DFT results

crystal	space group	case	functional	E_vac − EF [eV]
Rh₂TiAl intermetallic	I4/mmm, no. 139	(112) face	r²SCAN	4.49